First-principles data

With r²SCAN, we obtain for Sr2Al3Si [R-3m] a mean Sr Bader volume of 18.9 Å³, a mean Al Bader volume of 22.1 Å³ and a mean Si Bader volume of 30.3 Å³.